Task: estimate the r2SCAN+rVV10 result for a single HCl molecule on suspended graphene with one H-terminated nanopore (one six-atom ring missing, one H on each of 6 rim atoms) (at the maximum of the minimum-energy path through the sheet).
Answer: minimum molecule–sheet distance d(H_mol–C_sheet) 2.05 angstrom, Cl-H bond length in the molecule 1.298 Å, mean outward in-plane relaxation of the nearest atoms around the opening, away from the guest 0.12 angstrom, maximum atomic displacement in the sheet 1.42 angstrom, strain energy of the sheet 0.99 eV and M<sub>tot</sub> (spin) 0.00 Bohr magnetons